DFT results

compound	symmetry	functional	result	experimental value
LiOsCl6	C2/m	r2SCAN+rVV10 shifted to the HSE06 gap	refractive index extrapolated to infinite wavelength 2.26; ε_∞ 5.11; n at 589 nm 2.90; birefringence in the long-wavelength limit 0.169; birefringence (λ = 589 nm) 0.583; direct absorption onset at α = 1 μm⁻¹ 2.01 eV	-
Ba₂ZnBiAs	P2₁/m	r2SCAN shifted to the HSE06 gap + spin-orbit coupling	refractive index extrapolated to infinite wavelength 3.36; ε_∞ 11.3; n at 589 nm 3.29; birefringence in the long-wavelength limit 0.952; birefringence (λ = 589 nm) 0.812; direct absorption onset at α = 1 μm⁻¹ 0.84 eV	-
K₄Tb₃ErS₈	R3̄m	r2SCAN+rVV10 shifted to the HSE06 gap	refractive index extrapolated to infinite wavelength 2.16; ε_∞ 4.68; n at 589 nm 2.26; birefringence in the long-wavelength limit 0.105; birefringence (λ = 589 nm) 0.133; Abbe number 15	-
C₈H₂₄F₆N₇NiP	P1̄	r2SCAN+rVV10 shifted to the HSE06 gap	refractive index extrapolated to infinite wavelength 1.57; ε_∞ 2.48; n at 589 nm 1.59; birefringence in the long-wavelength limit 0.167; birefringence (λ = 589 nm) 0.184; Abbe number 53	-
selenium (Se)	Cc	r2SCAN+rVV10 shifted to the HSE06 gap	refractive index extrapolated to infinite wavelength 2.49; ε_∞ 6.18; n at 589 nm 2.88; birefringence in the long-wavelength limit 0.287; birefringence (λ = 589 nm) 0.541; direct absorption onset at α = 1 μm⁻¹ 2.40 eV	Se (amorphous): refractive index = 2.92 (at 589 nm, 298 K); Se (trigonal, P3121): size of the birefringence = 1.04; Se (α-monoclinic, P21/c): electronic permittivity = 6.1
Cs3OsF7	P4/mbm	r2SCAN shifted to the HSE06 gap	refractive index extrapolated to infinite wavelength 1.55; ε_∞ 2.41; n at 589 nm 1.57; birefringence in the long-wavelength limit 0.007; birefringence (λ = 589 nm) 0.008; direct absorption onset at α = 1 μm⁻¹ 6.24 eV	-
KCa7Si3O12F3	P31c	r2SCAN shifted to the HSE06 gap	refractive index extrapolated to infinite wavelength 1.67; ε_∞ 2.77; n at 589 nm 1.68; birefringence in the long-wavelength limit 0.004; birefringence (λ = 589 nm) 0.005; Abbe number 64	-
Al4CON2	I-42m	r2SCAN shifted to the HSE06 gap	refractive index extrapolated to infinite wavelength 2.11; ε_∞ 4.44; n at 589 nm 2.16; birefringence in the long-wavelength limit 0.011; birefringence (λ = 589 nm) 0.012; Abbe number 28	-